DFT results

Task: estimate the DFT-PBE result for PdNiSi2 in Pmn21 (uniaxial strain ε = +1% along [001]) (remark: doubtful: the average over energy may be far from the value at the Fermi level itself, and can even change the other way).
Answer: mean density of states in a window of roughly ±0.2 eV centred on E_F 0.299 states/eV per atom

Q: What does DFT-PBE give for Al2Cu in P4/mmm?
A: The mean density of states in a window of roughly ±0.2 eV centred on E_F is 0.307 states/eV per atom.

Q: What does DFT-PBE give for MnCoSn2O6 in R3 (remark: not the ground state; doubtful)?
A: The mean density of states in a window of roughly ±0.2 eV centred on E_F is 0.126 states/eV per atom and the spin polarization near E_F is 43.14 %.

Task: estimate the DFT-PBE result for CsCl-type ruthenium monoaluminide (+3% (001) biaxial strain, out-of-plane dimension fixed).
Answer: mean density of states in a window of roughly ±0.2 eV centred on E_F 0.868 states/eV per atom, ⟨v_F⟩ 5.124 10⁵ m/s, ΔE vs. the undeformed cell 33.00 meV atom⁻¹ and average in-plane stress (tensile positive) 11.99 GPa

Task: estimate the DFT (LDA) result for Ca2AuInO4 in P4/mmm (on the lattice of Ca2AuGaO4).
Answer: mean density of states in a window of roughly ±0.2 eV centred on E_F 0.159 states/eV per atom

Q: What does DFT-PBE give for In2AlNAs2 in P3m1?
A: The mean density of states in a window of roughly ±0.2 eV centred on E_F is 0.124 states/eV per atom.

Q: What does DFT (LDA) give for Zr2CN in R-3m (remark: doubtful: the k-mesh, or the interpolation on it, may be too coarse)?
A: The mean density of states in a window of roughly ±0.2 eV centred on E_F is 0.245 states/eV per atom.

Task: estimate the rev-vdW-DF2 result for B2NSb in P3m1.
Answer: mean density of states in a window of roughly ±0.2 eV centred on E_F 0.239 states/eV per atom and ⟨v_F⟩ 4.023 10⁵ m/s

Q: What does DFT (LDA) give for MoWNi in P3m1?
A: The mean density of states in a window of roughly ±0.2 eV centred on E_F is 1.060 states/eV per atom and the ⟨v_F⟩ is 3.497 10⁵ m/s.

Task: estimate the SCAN result for WP2 in C2/m (-1.6% uniaxial strain along [010]).
Answer: mean density of states in a window of roughly ±0.2 eV centred on E_F 0.218 states/eV per atom

Task: estimate the DFT-PBEsol result for NbV in Cmmm (+0.75% shear, axes [100] and [001]).
Answer: mean density of states in a window of roughly ±0.2 eV centred on E_F 1.504 states/eV per atom, ⟨v_F⟩ 4.196 10⁵ m/s, ΔE vs. the undeformed cell -0.045 meV atom⁻¹ and shear component of the stress tensor -0.045 GPa

Q: What does optB88-vdW give for Au2CoAl in P3m1 (at 2.5 GPa)?
A: The mean density of states in a window of roughly ±0.2 eV centred on E_F is 0.633 states/eV per atom, the ⟨v_F⟩ is 3.875 10⁵ m/s, the spin polarization near E_F is -31.79 % and the maximum local spin moment is 1.056 μB.

Task: estimate the PW91 result for Fe2CoNi in P4/mmm (+1% biaxial strain in the (001) plane, other dimensions held).
Answer: mean density of states in a window of roughly ±0.2 eV centred on E_F 1.051 states/eV per atom, ⟨v_F⟩ 2.946 10⁵ m/s, spin polarization near E_F -71.27 % and maximum local spin moment 2.690 μB

Task: estimate the DFT-PBE result for Ga4N3P in P3m1 (-4.5% (10-10) biaxial strain, out-of-plane dimension fixed).
Answer: mean density of states in a window of roughly ±0.2 eV centred on E_F 0.045 states/eV per atom, ΔE vs. the undeformed cell 61.90 meV atom⁻¹ and average in-plane stress (tensile positive) -17.41 GPa

Task: estimate the DFT-r2SCAN result for PdPtSn8 in C222.
Answer: mean density of states in a window of roughly ±0.2 eV centred on E_F 0.343 states/eV per atom

Task: estimate the DFT-PBEsol result for PtNiSi2 in Pmn21 (uniaxial strain ε = +1.5% along [010]).
Answer: mean density of states in a window of roughly ±0.2 eV centred on E_F 0.276 states/eV per atom, ΔE vs. the undeformed cell 1.925 meV atom⁻¹ and uniaxial stress (tension positive) 2.854 GPa

Q: What does DFT-PBEsol give for Ni2CoPd in P4/mmm?
A: The mean density of states in a window of roughly ±0.2 eV centred on E_F is 1.126 states/eV per atom, the ⟨v_F⟩ is 3.036 10⁵ m/s, the spin polarization near E_F is -65.26 % and the maximum local spin moment is 1.834 μB.

Q: What does revPBE give for LiAg2H6 in P321?
A: The mean density of states in a window of roughly ±0.2 eV centred on E_F is 0.116 states/eV per atom.

Task: estimate the DFT-PBE result for dipalladium silicide in P63/mmc.
Answer: mean density of states in a window of roughly ±0.2 eV centred on E_F 0.459 states/eV per atom

Q: What does DFT (LDA) give for scandium monoselenide in P63mc?
A: The mean density of states in a window of roughly ±0.2 eV centred on E_F is 1.755 states/eV per atom and the ⟨v_F⟩ is 1.409 10⁵ m/s.

Q: What does PBE+D3(BJ) give for HfVSe4 in P2/m (-1.5% isotropic strain within the (100) plane) (remark: doubtful: the average over energy may be far from the value at the Fermi level itself, and can even change the other way)?
A: The mean density of states in a window of roughly ±0.2 eV centred on E_F is 0.451 states/eV per atom and the spin polarization near E_F is 61.93 %.

Q: What does LDA (VWN) give for TiTaSi4 in F222?
A: The mean density of states in a window of roughly ±0.2 eV centred on E_F is 0.255 states/eV per atom.

Q: What does RPBE give for ε-titanium dihydride in I4/mmm?
A: The mean density of states in a window of roughly ±0.2 eV centred on E_F is 0.373 states/eV per atom, the intraband plasma frequency ω_p (isotropic average) is 3.189 eV, the in-plane Drude plasma frequency is 3.119 eV, the c-axis Drude plasma frequency is 3.325 eV, the orientation-averaged ρλ product is 15.21 10⁻¹⁶ Ω m² and the (ρλ)_ab is 15.93 10⁻¹⁶ Ω m².

Q: What does DFT (LDA) give for Ni3Pd in Pmm2?
A: The mean density of states in a window of roughly ±0.2 eV centred on E_F is 1.952 states/eV per atom, the ⟨v_F⟩ is 1.750 10⁵ m/s, the spin polarization near E_F is -79.40 % and the maximum local spin moment is 0.668 μB.